DFT results

HfRu₂Ir₂Ga₂Al (No. 160) by r²SCAN+rVV10 -> theoretical density 13.56 g/cc, E_compound − E_competing phases 22 meV/atom, E_coh per atom 6.40 eV per atom, total DOS at the Fermi energy 0.22 per eV per atom
CdAs₂ (No. 98), temperature: 300 by Boltzmann equation in PET-MAD, on a structure that the potential relaxed and DFT didn't -> orientationally averaged κph at T = 300 K from the BTE with MLIP force constants 3.21 W/m-K, lattice contribution to the thermal conductivity at 300 K, maximum over all directions (Boltzmann transport, machine-learnt potential) 4.51 W/m-K, κL along the lowest-κ direction at 300 K (MLIP, BTE) 2.57 W/m-K, highest-to-lowest directional ratio of lattice thermal conductivity κl at 300 K obtained by solving the BTE with a machine learning potential (MLP) 1.76, isotopically pure mean κL at 300 K (MLIP, BTE) 3.24 W/m-K, average fractional linewidth Γ/ω at T = 300 K from the phonon BTE with an ML potential 1.90 %